[r2SCAN+rVV10] KTlRuCl6 (C2, No. 5): minimum ruthenium–chlorine bond distance d_min = 2.33 Å, minimum thallium–chlorine bond distance d_min = 3.00 Å, minimum potassium–chlorine bond distance d_min = 3.07 Å
[DFT-r2SCAN] RaHg4F12 (Im-3m, No. 229): minimum mercury–fluorine bond distance d_min = 2.21 Å, minimum radium–fluorine bond distance d_min = 2.89 Å
[r2SCAN+rVV10] FrIrGe (P4/nmm, No. 129): minimum iridium–germanium bond distance d_min = 2.46 Å, minimum francium–germanium bond distance d_min = 3.56 Å
[r2SCAN+rVV10] Ca3GaAs3 (P63/m, No. 176): minimum gallium–arsenic bond distance d_min = 2.39 Å, minimum calcium–arsenic bond distance d_min = 2.89 Å
[r2SCAN+rVV10] TlPb2BrCl4 (C2/m, No. 12): minimum lead–chlorine bond distance d_min = 2.89 Å, minimum thallium–chlorine bond distance d_min = 3.11 Å, minimum lead–bromine bond distance d_min = 3.29 Å
[r2SCAN+rVV10] K2Ag2SnTe4 (Fmm2, No. 42): minimum silver–tellurium bond distance d_min = 2.77 Å, minimum tin–tellurium bond distance d_min = 2.78 Å, minimum potassium–silver bond distance d_min = 3.54 Å
[DFT-r2SCAN] RbTa3O6(SeO3)2 (P-3m1, No. 164): minimum selenium–oxygen bond distance d_min = 1.72 Å, minimum tantalum–oxygen bond distance d_min = 1.88 Å, minimum rubidium–oxygen bond distance d_min = 3.25 Å
[r2SCAN+U] Pb2V5O12 (P2/c, No. 13): minimum vanadium–oxygen bond distance d_min = 1.61 Å, minimum lead–oxygen bond distance d_min = 2.45 Å